First-principles data

With PBEsol+D3, we obtain for GaAl2P3 (space group P3m1) (-2.4% biaxial strain in the (0001) plane, other dimensions held) a hole mass (harmonic mean over directions) of 0.301 m_e.
With DFT (LDA), we obtain for trigonal BeCdNCl (space group P3m1, No. 156) a hole mass (harmonic mean over directions) of 0.460 m_e.
With AM05, we obtain for HfZrO4 (space group Pmmn) (-0.5% uniaxial strain along [100]) (remark: doubtful) a hole mass (harmonic mean over directions) of 1.125 m_e.
With DFT (PBEsol), we obtain for a sheet of PbI2 a hole mass (harmonic mean over directions) of 1.132 m_e and a mean in-plane Young's modulus of the sheet of 13.38 N/m.